When AlH3Cl adsorbed on Al/Rh-terminated RhAl(110) is calculated with optB88-vdW//rev-vdW-DF2 (remark: the same calculation in rev-vdW-DF2 missed its lab check), the ΔEf (vs. Al(s), HCl(g), H2(g)) is -3.41 eV.

We ran r2SCAN on O vacancy in the vicinity of the a-InGa3Zn2O8/a-Al2O3 interface (d = 0.8 Å from interface 2 into a-InGa3Zn2O8, first shell 1 Al / 2 Ga, EF = EV (a-InGa3Zn2O8), μ ref. O2 molecule) (remark: one site in one model; not checked against measurements) and found that its E_f (q = 0) is 5.19 eV.

We ran r²SCAN+rVV10//rev-vdW-DF2 on CCC/IrSi(011), Si-terminated, axes b < a < c (remark: the same calculation in rev-vdW-DF2 missed its lab check) and found that its formation energy (reference species: CH4(g), H2(g)) is 6.83 eV.

We ran HISS on interstitial molecular O2 in amorphous indium gallium oxide (In:Ga = 1:2) (EF = E_CBM, with respect to O2(g), site bordering a void, geometry at charge 0: spin-triplet O2, both O atoms without metal bonds) (remark: a learned potential made the glass; not checked against measurements, and a related check on crystals missed; without dispersion; one site in one model; includes a lasting rearrangement of the glass) and found that its E_f (q = -2) is -1.52 eV.

When SiH2OC(CH3)(CHC(CH3)(O))/Ir(211) is calculated with r²SCAN+rVV10//rev-vdW-DF2 (remark: the same calculation in rev-vdW-DF2 missed its lab check; a pose with a barely broken bond is lower; some starts fell apart, so it may be short-lived), the ΔEf [CH4(g)/H2O(g)/SiH4(g)/H2(g) reference] is 1.59 eV.

When Al(C5H7O2)(CH3) adsorbed on Mo(321) (acac: acetylacetonate) is calculated with rev-vdW-DF2 (remark: this method missed its lab check), the formation energy w.r.t. Al(s) + CH4(g) + H2O(g) + H2(g) is 0.99 eV.

We ran HISS on interstitial O near the interface of SiO2 on Si(110) (0.3 Å into the Si from interface 1, bonded to 3 Si at charge +2, bonded to 2 Si at charge 0, Fermi level at the VBM of Si, against O2 molecules) (remark: one site in one model; its depth differs with its charge; not checked against measurements) and found that its E_f (q = +2) is -3.14 eV and its E_f (q = +1) is -2.90 eV.

We ran DD-PBE0 on the F_O defect in a-Ga-Zn-O (Ga/Zn = 2/1) (O site with bonds to Ga (1.80, 1.84 Å) and Zn (2.13 Å) before defect formation, εF at the CBM, μ = ½E(F2) and ½E(O2)) (remark: a learned potential made the glass; not checked against measurements; one site in one model) and found that its E_f (q = +1) is 0.08 eV.

When CH3CH* on ScSi(010) (Sc/Si termination, cell with c < a < b) is calculated with optB88-vdW//rev-vdW-DF2 (remark: the same calculation in rev-vdW-DF2 missed its lab check), the formation energy (reference species: CH4(g), H2(g)) is 1.88 eV.

When a Si vacancy defect near the (001) Si/Si4O5N2 interface (Si region, 5.0 Å from interface no. 2, 4 Si in the site's first coordination shell, εF at the Si valence band top, atoms exchanged with elemental Si) is calculated with r2SCAN (remark: one site in one model; the defect moves or rebonds away from this site; not checked against measurements), the E_f (q = -1) is 2.97 eV.

We ran rev-vdW-DF2 on H adsorbed on the Ru(0001) surface with 2.5 preadsorbed EtCp ligands per nm² (A = 1.59 nm²) (remark: this method missed its lab check on clean surfaces) and found that its H2(g)-referenced formation energy is -0.54 eV.

We ran HSE06 on a substitutional chlorine impurity (Cl_O) in amorphous In2O3 (site mean, EF set to the CBM, μ values = ½E(Cl2) and ½E(O2)) (remark: a learned potential made the glass; not checked against measurements; some sites trap no further electrons) and found that its E_f (q = +1) is 1.28 eV.

When Zn(dmap) adsorbed on Cu(111) (dmap: 1-dimethylamino-2-propoxide) is calculated with r²SCAN+rVV10//rev-vdW-DF2 (remark: the same calculation in rev-vdW-DF2 missed its lab check), the energy of formation from Zn(s), CH4(g), H2O(g), NH3(g) and H2(g) is 3.62 eV.

We ran r2SCAN on a substitutional nitrogen impurity (N_O) in amorphous Ga2O3 (site mean, EF set to the CBM, μ values = ½E(N2) and ½E(O2)) (remark: a learned potential made the glass; not checked against measurements, and a related check on crystals missed) and found that its E_f (q = +1) is 6.13 eV and its E_f (q = -1) is 3.45 eV.

When near-interfacial V_O in a stack of nitrided SiO2 on the polar basal planes of 4H-SiC (1.5 Å into the amorphous SiO2 from interface 2, the C face, (000-1), of 4H-SiC against nitrided SiO2, at a site bonded to 2 Si, Fermi level at the VBM of 4H-SiC, against O2 molecules) is calculated with r2SCAN (remark: one site in one model; not checked against measurements), the E_f (q = +2) is 5.45 eV, the E_f (q = +1) is 5.70 eV and the E_f (q = 0) is 5.87 eV.

When (N2)_i in low-density a-InGaZnO4 (ρ = 5.24 g cm⁻³) (vs. gas-phase N2, Fermi level set to the CB edge, site by a void, relaxed structure for q = 0: N2 molecule, zero metal coordination on each N) is calculated with HISS (remark: a learned potential made the glass; not checked against measurements; without dispersion; one site in one model), the E_f (q = 0) is 0.01 eV.

We ran RPBE//rev-vdW-DF2 on Ni(CH3CH(CH3)NCHCNCH(CH3)CH3)(iPr-dad) adsorbed on Si-terminated NiSi2(111) (iPr-dad: 1,4-diisopropyl-1,4-diazabutadiene) (remark: the same calculation in rev-vdW-DF2 missed its lab check) and found that its formation energy w.r.t. Ni(s) + CH4(g) + NH3(g) + H2(g) is 19.17 eV.

When BN adsorbed on Al/Sc-terminated Al3Sc(111) is calculated with rev-vdW-DF2 (remark: this method missed its lab check), the E_form (ref. BH3(g), NH3(g), H2(g)) is -1.17 eV.

When the cyclic adsorbate cyclo[C(CH2CH3)CH2CH2CH2CH2] on a Ni(111) slab is calculated with RPBE//rev-vdW-DF2 (remark: the same calculation in rev-vdW-DF2 missed its lab check; some starts fell apart, so it may be short-lived), the formation energy (reference species: CH4(g), H2(g)) is 7.36 eV.

We ran optB88-vdW//rev-vdW-DF2 on WO(C2H4)F3/W(110) (remark: the same calculation in rev-vdW-DF2 missed its lab check) and found that its energy of formation from W(s), CH4(g), HF(g), H2O(g) and H2(g) is -3.50 eV.

When the Si-terminated TiSi(210) slab (bulk axes b < c < a) with adsorbed cyclic CH2CH2CHCHCH is calculated with optB88-vdW//rev-vdW-DF2 (remark: the same calculation in rev-vdW-DF2 missed its lab check), the formation energy (reference species: CH4(g), H2(g)) is 4.60 eV.

We ran HISS on the F_O defect in a-In-Zn-O (In/Zn = 1/5) (oxygen position formerly bound to zinc at 1.90, 1.91 and 1.92 Å and indium at 2.30 Å, Fermi level at the bottom of the conduction band, relative to half a molecule each of F2 and O2) (remark: a learned potential made the glass; not checked against measurements; one site in one model; may include the glass's own relaxation; the ion has left its site, so it's more like an interstitial near a neutral vacancy) and found that its E_f (q = -1) is 0.10 eV.

We ran rev-vdW-DF2 on CH3CH/C49-TiSi2(021) (Si-terminated, a < c < b) (remark: this method missed its lab check) and found that its formation energy (reference species: CH4(g), H2(g)) is 1.28 eV.

We ran HSE06 on the O-site N dopant in amorphous InGaZnO (In/Ga/Zn = 1/3/2) (O site with bonds to Ga (1.82, 1.83 Å) and Zn (1.99 Å) before defect formation, εF at the CBM, μ = ½E(N2) and ½E(O2)) (remark: a learned potential made the glass; not checked against measurements, and a related check on crystals missed; a single hole may be bound too weakly; one site in one model) and found that its E_f (q = 0) is 4.73 eV.

When Co(tmeda)(C2H5)Cl adsorbed on Co(0001) (tmeda: tetramethylethylenediamine) is calculated with rev-vdW-DF2 (remark: this method missed its lab check; some starts fell apart, so it may be short-lived), the energy of formation from Co(s), CH4(g), NH3(g), HCl(g) and H2(g) is 5.34 eV.

We ran HSE06 on self-trapped holes (a peroxide at charge +2) in amorphous In-Ga oxide (In:Ga = 1:1) (on atoms within a few Å of an O site at the top of the valence band, originally bonded to In at 2.04 Å, In at 2.10 Å, In at 2.11 Å, Fermi level at the conduction band minimum, against the perfect film) (remark: a learned potential made the glass; not checked against measurements, and a related check on crystals missed; one site in one model) and found that its E_f (q = +2) is 3.18 eV.

When self-trapped holes (peroxide, charge state +2) in amorphous In-Zn-O (In:Zn = 2:1) (on atoms within a few Å of an O site at the top of the valence band, originally bonded to Zn at 1.91 Å, Zn at 2.13 Å, In at 2.14 Å, In at 2.18 Å, Fermi level at the conduction band minimum, against the perfect film) is calculated with HSE06 (remark: a learned potential made the glass; not checked against measurements, and a related check on crystals missed; one site in one model; includes a lasting rearrangement of the glass), the E_f (q = +2) is 1.90 eV.

When an N vacancy near the interface of a SiO2 layer on the polar faces of GaN (5.9 Å into the GaN from interface 2, the N face, (000-1), of GaN against SiO2, at a site bonded to 4 Ga, Fermi level at the VBM of GaN, against N2 molecules) is calculated with HSE06 (remark: one site in one model; not checked against measurements), the E_f (q = +2) is 0.68 eV, the E_f (q = +1) is 1.08 eV, the E_f (q = 0) is 4.11 eV and the E_f (q = -1) is 7.22 eV.

When interstitial O in amorphous In-Ga oxide (In:Ga = 2:1) (at a site where it rests at charge 0 as a peroxide ion, with O bonded to Ga at 1.98 Å, In at 2.30 Å, In at 2.32 Å, and O bonded to Ga at 2.13 Å, In at 2.13 Å, Fermi level at the conduction band minimum, against ½O2) is calculated with DD-PBE0 (remark: a learned potential made the glass; not checked against measurements, and a related check on crystals missed; a single hole may be bound too weakly; one site in one model), the E_f (q = -1) is 0.45 eV.

We ran RPBE//rev-vdW-DF2 on hydrogen adatom on CH3-precovered rhodium (111) (7.9 × 10¹⁴ CH3 per cm²) (A = 1.01 nm²) (remark: the same calculation in rev-vdW-DF2 missed its lab check on clean surfaces; the search may have missed a lower arrangement of the layer) and found that its H2(g)-referenced formation energy is -0.05 eV and its change in adsorption energy relative to the clean surface (positive = weaker binding) is 0.32 eV.

We ran optB88-vdW//rev-vdW-DF2 on CH3CNCH2 on the Co/Si-terminated (110) surface of CoSi2 (remark: the same calculation in rev-vdW-DF2 missed its lab check) and found that its E_form (ref. CH4(g), NH3(g), H2(g)) is 2.52 eV.

We ran HSE06 on N vacancy in the vicinity of the a-Si3N4/a-Al2O3 interface (d = 0.2 Å from interface 2 into a-Si3N4, first shell 2 Al / 2 Si, EF = EV (a-Si3N4), μ ref. N2 molecule) (remark: one site in one model; not checked against measurements) and found that its E_f (q = +1) is 2.23 eV, its E_f (q = 0) is 3.88 eV and its E_f (q = -1) is 6.10 eV.